## In<sub>2</sub>SeS (space group Pm, #6), -1% [100] uniaxial strain
PBE+D3(BJ) results
strain energy: 0.505 meV per atom
σ (uniaxial, tension positive): -0.570 GPa

## TaMo<sub>6</sub> (space group Fmmm, #69), +3% [010] uniaxial strain
PBE results
remark: doubtful
strain energy: 11.83 meV per atom

## BiSbSeTe2 (space group Pm), +3% shear strain between [010] and [100]
PET-OMAD-S+D3(BJ) (machine-learned potential) results
strain energy: 1.890 meV per atom
shearing stress (τ): 0.693 GPa

## WC-type MoP, shear strain of +1.12% between the [1-100] and [11-20] directions
CHGNet 0.3.0 (machine-learned potential) results
strain energy: 0.181 meV per atom
shearing stress (τ): 0.331 GPa

## AgAl (space group R-3m, #166), -1% [1-100] uniaxial strain
MACE-MPA-0 (machine-learned potential) results
strain energy: 0.295 meV per atom
σ (uniaxial, tension positive): -0.564 GPa

## Si<sub>2</sub>CGe (space group P-4m2, #115), +1% [110] uniaxial strain
GFN1-xTB (tight binding) results
strain energy: 0.631 meV per atom
σ (uniaxial, tension positive): 1.325 GPa

## SbTe<sub>4</sub> (space group P4/mcc, #124), +1.6% biaxial strain parallel to (001)
PET-OMat-S (machine-learned potential) results
strain energy: 3.659 meV per atom
mean in-plane stress (negative in compression): 0.941 GPa

## Ga5P4As (space group R3m), +4.5% shear strain between [0001] and [1-100]
PBEsol results
strain energy: 5.741 meV per atom
shearing stress (τ): 1.905 GPa

## SnSi<sub>11</sub> (space group C222, #21), -1.6% biaxial strain parallel to (001)
SevenNet-0 (machine-learned potential) results
strain energy: 3.232 meV per atom
mean in-plane stress (negative in compression): -1.993 GPa

## YSc<sub>2</sub>N<sub>3</sub> (space group C2/m, #12), +2% biaxial strain parallel to (100)
r²SCAN results
remark: doubtful
strain energy: 13.20 meV per atom

## Si<sub>2</sub>GeO<sub>6</sub> (space group C222, #21), -2% biaxial strain parallel to (001)
PBE results
strain energy: 4.675 meV per atom
mean in-plane stress (negative in compression): -2.356 GPa

## zinc-blende SiC, -1.2% [001] uniaxial strain
GFN1-xTB (tight binding) results
strain energy: 1.237 meV per atom
σ (uniaxial, tension positive): -2.911 GPa

## Ga2PAs (space group Cm), -3% biaxial strain in the (100) plane, other dimensions held
GFN1-xTB (tight binding) results
strain energy: 21.11 meV per atom
mean in-plane stress (negative in compression): -5.232 GPa

## AlBAs<sub>2</sub> (space group I2<sub>1</sub>2<sub>1</sub>2<sub>1</sub>, #24), -2% [001] uniaxial strain
MACE-MPA-0 (machine-learned potential) results
strain energy: 1.430 meV per atom
σ (uniaxial, tension positive): -1.223 GPa

## SnGe3 (space group P-3m1), -1.6% biaxial strain in the (0001) plane
LDA results
strain energy: 6.276 meV per atom
mean in-plane stress (negative in compression): -2.651 GPa

## ScAl2N3 (space group P63mc), +3.38% shear strain between [1-100] and [11-20]
PBE results
strain energy: 3.879 meV per atom
shearing stress (τ): 3.082 GPa